DFT results

Within r2SCAN, TiV₅ [C2/m, #12] is found to have a net magnetization of 0.00 μB/atom.